{"compound": "InSe", "space_group": "Pnnm, orthorhombic", "method": "r2SCAN meta-GGA", "net spin moment [μ_B/atom]": 0.00}
{"compound": "LaMnSb₂", "space_group": "P4/nmm, tetragonal", "method": "r2SCAN meta-GGA", "remark": "the magnetic order is undecided", "net spin moment [μ_B/atom]": 0.00}
{"compound": "As₂K₄Na", "space_group": "R-3m, rhombohedral", "method": "r2SCAN+rVV10", "remark": "the magnetic order is undecided", "net spin moment [μ_B/atom]": 0.14}
{"compound": "AgAuPt₂", "space_group": "R-3m, rhombohedral", "method": "r2SCAN meta-GGA", "net spin moment [μ_B/atom]": 0.00}
{"compound": "CdO₃Se", "space_group": "Pnma, orthorhombic", "method": "r2SCAN meta-GGA", "net spin moment [μ_B/atom]": 0.00}
{"compound": "Co₂Ge₂Sm", "space_group": "I4/mmm, tetragonal", "method": "GGA-PBE", "remark": "4f moments left out", "net spin moment [μ_B/atom]": 0.00}
{"compound": "β-ClNZr", "method": "r2SCAN meta-GGA", "net spin moment [μ_B/atom]": 0.00}
{"compound": "Na2GeTeO6", "space_group": "R3", "method": "r2SCAN+rVV10", "net spin moment [μ_B/atom]": 0.00}
{"compound": "KNiGe", "space_group": "P4/nmm", "method": "r2SCAN+rVV10", "remark": "the magnetic order is undecided", "net spin moment [μ_B/atom]": 0.05}
{"compound": "MgSnU", "space_group": "I4/mmm, tetragonal", "method": "GGA-PBE", "net spin moment [μ_B/atom]": 0.00}
{"compound": "Zr3Ni3Sb4", "space_group": "I-43d", "method": "r2SCAN meta-GGA", "net spin moment [μ_B/atom]": 0.00}
{"compound": "HfScSi", "space_group": "Fmmm, orthorhombic", "method": "GGA-PBE", "net spin moment [μ_B/atom]": 0.00}
{"compound": "AgBaTbTe₃", "space_group": "Cmcm, orthorhombic", "method": "r2SCAN meta-GGA", "remark": "4f moments left out", "net spin moment [μ_B/atom]": 0.00}
{"compound": "CaCu₃O₁₂Rh₄", "space_group": "Im-3, cubic", "method": "r2SCAN meta-GGA", "net spin moment [μ_B/atom]": 0.05}
{"compound": "HgCr2O4", "space_group": "Fd-3m", "method": "r2SCAN+U", "net spin moment [μ_B/atom]": 0.86}
{"compound": "Cl₃GeK", "space_group": "P2₁3, cubic", "method": "r2SCAN+rVV10", "net spin moment [μ_B/atom]": 0.00}
{"compound": "Cu₅Li₃S₅", "space_group": "P3m1, trigonal", "method": "r2SCAN meta-GGA", "net spin moment [μ_B/atom]": 0.00}
{"compound": "AgLuSrTe₃", "space_group": "Cmcm, orthorhombic", "method": "r2SCAN+rVV10", "net spin moment [μ_B/atom]": 0.00}
{"compound": "cubic spinel CaFe₂O₄", "method": "r2SCAN+U", "net spin moment [μ_B/atom]": 0.00}
{"compound": "Al₂B₃Cu₅S₁₀", "space_group": "C2, monoclinic", "method": "GGA-PBE", "net spin moment [μ_B/atom]": 0.00}
{"compound": "RhTc₂V", "space_group": "Pmm2, orthorhombic", "method": "r2SCAN meta-GGA", "net spin moment [μ_B/atom]": 0.00}
{"compound": "CoF₈Ge", "space_group": "Imm2, orthorhombic", "method": "r2SCAN+U", "net spin moment [μ_B/atom]": 0.00}
{"compound": "GeSnTe₂Zr₂", "space_group": "P4/nmm, tetragonal", "method": "r2SCAN meta-GGA", "net spin moment [μ_B/atom]": 0.00}
{"compound": "Ga₈Mn₄Sc", "space_group": "I4/mmm, tetragonal", "method": "r2SCAN meta-GGA", "remark": "the magnetic order is undecided", "net spin moment [μ_B/atom]": 0.78}